Calculated properties

ZrO2 in P42/nmc, (100) facet, 9.1 Å thin film
functional: DFT (LDA)
remark: doubtful: it includes the strain energy of another functional's geometry
specific surface energy: 1.7 J m-2
experimental value: ZrO2 (tetragonal, P42/nmc): mean surface energy 0.9 J/m² (powder, nanostructure, surface enthalpy, nanocrystalline, area from XRD crystallite size, oxide melt solution calorimetry)

Sn3SiGe4 in P-43m, Ga on the Sn site, 1 out of 12
functional: DFT-r2SCAN
remark: doubtful
D(E) averaged from about 0.4 eV below to about 0.4 eV above EF: 0.118 states/eV per atom